reconstructed F-terminated amorphous SiO₂, one impact of a neutral 25 eV Ar atom, incident along the normal, aimed at a point 0.1 Å from the highest Si atom, on a line that passes 0.89 Å from F 0.8 Å above the top and 0.10 Å from Si 0.4 Å below the top, slab at 0 K
functional: r2SCAN molecular dynamics
remark: one trajectory, not a mean; a learned potential made the glass
largest depth attained by Ar along the inward normal from the uppermost host atom (negative above it): -0.96 angstrom
projectile–F d_min over the whole run: 1.67 angstrom
projectile–O d_min over the whole run: 1.95 angstrom
projectile–Si d_min over the whole run: 1.80 angstrom
maximum O recoil energy in the slab: 3.78 eV
maximum Si recoil energy in the slab: 1.47 eV

surface reaction SiH₃Cl* → SiH₃* + Cl* on silicon-terminated CoSi₂(111) precovered with 3.6 CO/nm², 1.12 nm² cell
functional: optB88-vdW//rev-vdW-DF2
remark: the same calculation in rev-vdW-DF2 missed its lab check on clean surfaces' barriers
forward barrier Ea,fwd, referenced to the adsorbed reactant: 0.88 eV
reverse barrier height, Eb,rev, from products at infinite separation on the surface: 1.20 eV
transition-state energy relative to the gas-phase reactant: 0.39 eV
TS energy shift, covered minus clean surface, gas-referenced: -0.08 eV

V_O with OH added near the Si₄O₅N₂/Si(001) interface, 0.3 Å into the amorphous Si4O5N2 from interface 1
functional: r²SCAN
remark: one site in one model; a lower structure may be missing; its depth differs with its charge; not checked against measurements
binding energy with respect to a gas-phase OH radical, positive when bound, with charge q = 0 before and after: 3.58 eV
binding energy relative to the gas-phase OH radical (positive when bound), Fermi energy at the VBM of Si: 3.58 eV
ΔEb (positive if bound) vs. free •OH, EF = (E_VBM + E_CBM)/2 of Si: 3.58 eV
binding energy (positive if bound) relative to a free OH radical, Fermi level at the CBM of Si: 3.67 eV

monoclinic ZrO₂, oxygen monovacancy complexed with a strontium atom occupying a zirconium lattice site, charge -1, spin 1/2, on the O site with 3 Zr at a mean 2.09 Å, about C1 symmetry, nucleus: O with 4 Zr at 2.17 to 2.33 Å, 2.18 Å from the atom with the most spin
functional: r2SCAN on HSE06 geometries
¹⁷O quadrupolar coupling constant CQ: 0.64 MHz
atomic spin population (Voronoi partitioning): 0.078 electrons

In₂O₃ in the amorphous phase, O atom (neighbours In at 2.06 Å (which has 5 O), In at 2.07 Å (5 O), In at 2.07 Å (6 O); 2.51 Å from the defect) at an O vacancy (charge 0; the missing O was bonded to 4 In; nearest metals In at 1.9 Å, In at 2.0 Å, In at 2.4 Å, In at 2.5 Å and In at 3.6 Å)
functional: r2SCAN with a full core hole
remark: such values missed their lab check; a learned potential made the glass; it may ionize in a larger cell
defect-induced shift of the same atom's O K-edge onset: -0.08 eV
ΔE_centroid (O K-edge XAS, relative to the same atom without the defect): -0.07 eV

C (space group Fd-3m), Pd on C's site, net spin 1 μB at charge +1 and 2 μB at charge 0
functional: HISS
remark: the spin is unsure; such values missed their lab check
Franck–Condon energy EFC in final charge state +1, from the ground-state geometry of initial charge state 0: 0.30 eV
SHR in charge state +1, from the geometry of charge state 0: 8.8
ħω_eff, charge state q = +1, along the +1/0 configuration coordinate: 35 meV
Franck–Condon energy EFC in final charge state 0, from the ground-state geometry of initial charge state +1: 0.26 eV
SHR in charge state 0, from the geometry of charge state +1: 8.0
ħω_eff, charge state q = 0, along the +1/0 configuration coordinate: 33 meV

the gas-phase ion-pair formation e⁻ + MnCp(CO)(SMe2) → Mn(CO)(SMe2)⁺ + Cp⁻ + e⁻
functional: ωB97M-V//ωB97X-D3(BJ)
remark: not checked against measurements
thermochemical threshold at 0 K: 7.05 eV

the reaction Ir(C2H4)2(acac)* → Ir(C2H4)(acac)* + C2H4* on Ir(111) precovered with 5.6 CO per nm², 1.61 nm² cell, acac: acetylacetonate
functional: r2SCAN+rVV10//rev-vdW-DF2
remark: the same calculation in rev-vdW-DF2 missed its lab check on clean surfaces' barriers; it binds differently on the clean surface; the clean surface's value is doubtful
TS energy shift, covered minus clean surface, gas-referenced: 1.08 eV

the reaction Rh(acac)(cod)* → Rh(acac)* + cod* on Rh(111) precovered with 5.7 NH per nm², 1.57 nm² cell, acac: acetylacetonate, cod: 1,5-cyclooctadiene
functional: harmonic transition-state theory on r2SCAN+rVV10//rev-vdW-DF2
remark: the same calculation in rev-vdW-DF2 missed its lab check on clean surfaces' barriers; only an estimate, as no saddle converged; the slab's lower magnetic state isn't used; may be too fast, as any rise to the separated fragments isn't counted
log10 k_fwd (s⁻¹) at 200 °C: -6.0
log10 k_fwd (s⁻¹) at 300 °C: -2.3
log10 k_fwd (s⁻¹) at 400 °C: 0.3

gaseous Si(NMe2)2(OH), name: bis(dimethylamido)(hydroxo)silicon
functional: G0W0@ωB97X-D3(BJ)//ωB97X-D3(BJ)
remark: not checked against measurements
negative of the energy of occupied level 13 relative to vacuum, counted from the highest, degenerate levels grouped: 15.4 eV
negative of the energy of occupied level 14 relative to vacuum, counted from the highest, degenerate levels grouped: 15.6 eV
negative of the energy of occupied level 15 relative to vacuum, counted from the highest, degenerate levels grouped: 16.0 eV
negative of the energy of occupied level 16 relative to vacuum, counted from the highest, degenerate levels grouped: 16.5 eV
negative of the energy of occupied level 17 relative to vacuum, counted from the highest, degenerate levels grouped: 18.0 eV
negative of the energy of occupied level 18 relative to vacuum, counted from the highest, degenerate levels grouped: 20.2 eV

Sn (space group I4₁/amd, No. 141), white-tin-type structure, in tension along [100], other stresses relaxed
functional: RPBE
remark: not checked against measurements; so low a stress is rough, and there may be a later peak; the structure may change to another form before the highest stress; the functionals may not fail in the same way; the crystal gives way abruptly
critical engineering strain εc at peak tensile stress: 1.75 %

interstitial O defect in the near-interface region of an amorphous HfO₂/monolayer WS₂ stack, 0.1 Å into the monolayer WS2 from interface 1, bonded to 1 S at charge 0, bonded to 1 H + 1 Hf at charge -2
functional: HSE06+D3(BJ)
remark: one site in one model; the defect moves or rebonds away from this site; this method missed its lab check; includes rebonding
mass-weighted displacement ΔQ between charge states 0 and -2: 9.5 amu^½ Å

Ag_i in amorphous Ni₅₀Zr₅₀, relaxed from the largest voids, mean over sites
functional: RPBE on r2SCAN geometries
remark: the same calculation in r2SCAN missed its lab check; a learned potential made the glass; single hops understate the barrier to diffusion
Em of the easiest single hop: 1.20 eV

InGaZnO4 (space group P2/m), vacancy of In next to interstitial H, with its cations ordered, on the In site with 6 O neighbours at a mean 2.19 Å, net spin 2 μB at charge +2 and 1 μB at charge +1
functional: HISS
remark: the same atoms are lower as another defect; one vibration describes it poorly; from an extrapolated curve; such barriers missed their lab check, and real ones can be far lower
Marcus barrier for hole capture in charge state +1: 0.09 eV

HfO₂(1̄11) (monoclinic, hydroxylated, terminal OH 2.3/nm², bridging OH 2.3/nm²), band of the bend of OH bonded to two Hf (mixed with the symmetric Hf-O stretch of OH bonded to two Hf; the 6th highest in wavenumber of 6 such; one mode per cell) at the reacting site after the step O-H* + TaCl5 → O-TaCl4* + HCl, 1.3 nm² cell
functional: rev-vdW-DF2
remark: not checked against measurements; the product may have lower forms; less sure, as it couples to atoms that were held
IR intensity per cell from the dynamic dipole normal to the surface: 0.5 km/mol

β-Si₃N₄, titanium atom occupying a silicon lattice site complexed with a phosphorus atom occupying a silicon lattice site, charge -2, spin 1/2, about C1 symmetry, nucleus: Si with 4 N at 1.68 to 1.75 Å, 3.1 Å from the atom with the most spin, the lower in isotropic coupling's size of 2 such
functional: PBEsol on HSE06 geometries
remark: the isotropic part lacks core polarization
isotropic hyperfine interaction with the ²⁹Si nucleus: -27.8 MHz
axial spin-dipolar term b of the ²⁹Si A-tensor (A∥ = a_iso + 2b): 0.09 MHz

the reaction CH3NC(CH3)O* → CH3C(O)NCH2* + H* on Co(0001)
functional: optB88-vdW//rev-vdW-DF2
remark: the same calculation in rev-vdW-DF2 missed its lab check
forward barrier Ea,fwd, referenced to the adsorbed reactant: 0.79 eV

a single Al adatom on Cu(111) under 3% of biaxial compression
functional: r2SCAN+rVV10
shortest distance to an Cu atom at the most stable adsorption site: 2.41 angstrom
zad − z_top(clean) at the lowest-energy site: 1.92 angstrom
Bader charge at the lowest-energy site: 0.90 e
abs(ms) of the adatom from Hirshfeld partitioning, lowest-energy adsorption site: 0.00 μB
hcp-site energy referenced to the fcc site: 0.030 eV

Nb_3 on clean ZrN(100), lowest form found, unreacted with the surface
functional: GGA-PBEsol
remark: the same calculation in r2SCAN+rVV10 missed its lab check; the program warned about an electronic state
energy released per atom on forming the adsorbed cluster from free gas-phase atoms (positive if exothermic): 5.79 eV

bixbyite Y₂O₃, hydrogen interstitial defect complexed with an aluminum atom occupying an yttrium lattice site, charge +1, on the Y site with 6 O at 2.25 to 2.33 Å, atom: Y with 6 O at 2.22 to 2.46 Å, 4.0 Å from the defect
functional: HSE06 ΔSCF on r2SCAN geometries
remark: such values missed their lab check, which had only other elements
yttrium 3d core-electron binding energy minus its value at the same site in the defect-free lattice: 0.58 eV
ΔEB(Y 3d) relative to the perfect-crystal Y site average: 0.55 eV

wurtzite ZnS alloyed with Cd at 50% of the cation sites, stress-free, one quasi-random Zn24Cd24S48 cell
functional: DFT-LDA
remark: not checked against measurements
kt^2: 1.1 %

metal–ferroelectric–metal stack (P4mm PbZr₀.₅Ti₀.₅O₃ (001) film, VN (001) electrodes, short-circuited), 17 cation planes thick, ending in PbO, ordered alloy, rock-salt VN strained to fit the film, abrupt single-domain model
functional: LDA on r2SCAN+rVV10 geometries
remark: the same calculation in r2SCAN+rVV10 missed its lab check; carriers spilled into the film in r2SCAN+rVV10, so barriers and fields reflect a pinned band edge, not the interface; includes any change in the interface's bonding
ΔφBn on switching P from pointing toward the electrode to pointing away from it: -0.51 eV

amorphous In-Ga-Zn oxide (In:Ga:Zn = 2:3:1), Ga atom (bonded to 4 O; 3.59 Å from the defect) at interstitial H (charge +1; as a hydroxyl; nearest metals Ga at 2.6 Å, In at 2.7 Å, In at 2.7 Å, Zn at 3.2 Å and Ga at 3.2 Å)
functional: r²SCAN
remark: not checked against measurements; a learned potential made the glass; includes a lasting rearrangement of the glass; without the cell's charged background, about 0.2 eV higher per unit of positive charge; with the core hole its sign may differ
Ga 1s BE shift (initial state only) vs. mean Ga BE of the defect-free film: 0.07 eV
defect-induced initial-state shift in the Ga 1s binding energy of the same atom: 0.09 eV

an In vacancy near the interface of Al2O3 on In0.5Ga0.5As(110), 7.0 Å into the In0.5Ga0.5As from interface 2, the lower (110) face of In0.5Ga0.5As against Al2O3, at a site bonded to 4 As
functional: HSE
remark: one site in one model; one charge is only metastable; the defect moves or rebonds away from this site; this method missed its lab check
(+2/+1) charge transition level above the VBM of In₀.₅Ga₀.₅As: -0.25 eV
Ec − E(+2/+1), In₀.₅Ga₀.₅As: 0.77 eV
(+2/+1) charge transition level above the a-Al₂O₃ VBM: 3.10 eV
energy from the +2/+1 transition level up to the amorphous Al₂O₃ CBM: 2.34 eV
(+1/0) charge transition level above the VBM of In₀.₅Ga₀.₅As: 0.73 eV
Ec − E(+1/0), In₀.₅Ga₀.₅As: -0.21 eV

reaction Ni(dmap)2* → Ni(dmap)* + dmap* on Al/Ni-terminated NiAl(110) precovered with 4.9 C2H5 per nm², 1.64 nm² cell, dmap: 1-dimethylamino-2-propoxide
functional: rev-vdW-DF2
remark: the layer rearranges into a higher form than its reference, and a lower one may exist; the saddle is mainly another motion than the bond's breaking; DFT didn't follow the whole path
transition-state Ni–O bond length for the bond being broken: 1.93 angstrom
ν_imag of the transition state (magnitude, slab frozen): 88 1/cm
q_ads(TS), net Bader charge: -0.43 e
zero-point energy contribution to the forward activation barrier: -0.05 eV

AlN, sulfur atom occupying a nitrogen lattice site complexed with a germanium atom occupying an aluminum lattice site, charge -1, spin 1/2, about Cs symmetry, nucleus: Al with 4 N at 1.89 to 1.92 Å and 1 Ge at 2.58 Å, 2.58 Å from the atom with the most spin, mean of 2 alike
functional: DD-PBE0 on HSE06 geometries
quadrupole coupling constant CQ(²⁷Al): 1.73 MHz
atomic spin population (Voronoi partitioning): 0.062 electrons

beta-Ga2O3 (space group C2/m), N on O's site next to a vacancy of O, on the O site with 3 Ga neighbours at a mean 1.91 Å and the O site with 4 Ga neighbours at a mean 2.01 Å, net spin 0 μB at charge +1 and 1 μB at charge 0, in a metastable form at charge +1
functional: DD-r2SCAN
remark: one charge is never the lowest (negative U); from an extrapolated curve; such values missed their lab check
Franck–Condon energy EFC in final charge state 0, from the ground-state geometry of initial charge state +1: 2.47 eV

tetragonal (P42/nmc) HfO2 with Y on 6.25% of the cation sites and W on 3.12% of the cation sites, stress-free, one quasi-random Hf29Y2WO64 cell
functional: r2SCAN+rVV10
remark: not checked against measurements
minimum pseudocubic lattice parameter: 5.068 angstrom
intermediate edge length of the pseudocubic cell: 5.077 angstrom
largest pseudocubic lattice parameter: 5.191 angstrom

reaction NiCp(NO)* → Ni(NO)* + (Cp)* on Ni-terminated δ-Ni2Si(100) (axes b < a < c) precovered with 7.6 H per nm², 1.05 nm² cell
functional: rev-vdW-DF2
remark: this method missed its lab check on clean surfaces' barriers; the layer rearranges into a higher form than its reference, and a lower one may exist; the barrier may be too high, as the path starts above the reactants' lowest state
forward barrier Ea,fwd, referenced to the adsorbed reactant: 1.53 eV

Y,Mo-codoped polar orthorhombic Hf₀.₅Zr₀.₅O₂ (Pca2₁) with 12.5% Y and 6.25% Mo on the cation sites, stress-free, one quasi-random Hf13Zr13Y4Mo2O64 cell, uniform polarization reversal with oxygen crossing the cation planes, through Pbcm
functional: GGA-PBEsol
remark: not checked against measurements
ΔEsw (switching barrier): 167.7 meV per formula unit
total energy change on polarization reversal with the dopant configuration frozen: 4.1 meV per formula unit
Ps along c (ΔP/2): 71.3 μC cm⁻²

a single Pb adatom on Ru(0001), with a full layer of H in fcc hollows
functional: r2SCAN+rVV10
remark: this method missed its lab check on barriers
minimum activation energy for surface diffusion by hopping: 0.055 eV

LiF (space group Fm-3m), cleavage on the (111) plane, with a stepped cut in a cell of 5.64 × 5.64 Å at 60°
functional: PBEsol on rescaled r2SCAN geometries
remark: not checked against measurements; may be of another magnetic state; a lower structure may be missing; may depend on the slab's thickness
Griffith work of fracture after relaxation (both fracture surfaces together, lowest-energy structure identified by r2SCAN): 1.653 J/m²